DFT results

With PW91, we obtain for Ag3YBa2O6 [P4/mmm, no. 123] (remark: doubtful) a density of states N(E) averaged over approximately EF ± 0.4 eV of 0.114 states/eV per atom. Calculations on Hf3NbO8 [P-4m2] (-0.8% biaxial strain in the (110) plane) with r²SCAN (remark: doubtful: the average over energy may be far from the value at the Fermi level itself, and can even change the other way) yield a density of states N(E) averaged over approximately EF ± 0.4 eV of 0.258 states/eV per atom. With r²SCAN, we obtain for MoCr3O12 [P4, no. 75] (remark: doubtful) a density of states N(E) averaged over approximately EF ± 0.4 eV of 0.084 states/eV per atom. Calculations on Sn3CuAu2 [P-3m1, no. 164] (+2% uniaxial strain along [1-100], other dimensions held) with GGA-PBE yield a density of states N(E) averaged over approximately EF ± 0.4 eV of 0.346 states/eV per atom. With r²SCAN, we obtain for La3Co2 [R-3] a density of states N(E) averaged over approximately EF ± 0.4 eV of 1.010 states/eV per atom. With GGA-PBEsol, we obtain for Ti2Ni [Fd-3m] (+2.4% uniaxial strain along [001], other dimensions held) a density of states N(E) averaged over approximately EF ± 0.4 eV of 1.485 states/eV per atom, a ΔE vs. the undeformed cell of 5.189 meV atom⁻¹ and an axial stress under uniaxial loading (tensile positive) of 4.808 GPa. Calculations on Sn8Pd3Au5 [P-3m1, no. 164] (-0.75% biaxial strain in the (0001) plane) with WC yield a density of states N(E) averaged over approximately EF ± 0.4 eV of 0.365 states/eV per atom. With r²SCAN, we obtain for Mn2CdTe3 [P3m1, no. 156] a density of states N(E) averaged over approximately EF ± 0.4 eV of 0.112 states/eV per atom and a maximum site-projected spin moment of 4.313 μ_B. With GGA-PBEsol, we obtain for Nb5P6 [P63/mcm, no. 193] a density of states N(E) averaged over approximately EF ± 0.4 eV of 0.474 states/eV per atom. Calculations on Al10TaNb [R-3, no. 148] with TPSS yield a density of states N(E) averaged over approximately EF ± 0.4 eV of 0.306 states/eV per atom. With r²SCAN, we obtain for TaNb2ZrSi8 [C222, no. 21] (+3.6% biaxial strain in the (001) plane, other dimensions held) a density of states N(E) averaged over approximately EF ± 0.4 eV of 0.308 states/eV per atom, a ΔE vs. the undeformed cell of 54.67 meV atom⁻¹ and an average of the two in-plane principal stresses (tension taken as positive) of 14.81 GPa. With GGA-PBEsol, we obtain for Sr3LaTaAl3O12 [Amm2] (+1.6% uniaxial strain along [100], other dimensions held) a density of states N(E) averaged over approximately EF ± 0.4 eV of 0.253 states/eV per atom, a ΔE vs. the undeformed cell of 2.588 meV atom⁻¹ and an axial stress under uniaxial loading (tensile positive) of 4.772 GPa.